Calculated properties

* Li2PdH4 (I4/mmm): HSE12s theoretical E_g^dir 3.508 eV
* SnWS2Te2 (C2, monoclinic): r²SCAN direction-averaged hole mass m_h (harmonic mean) 0.424 m0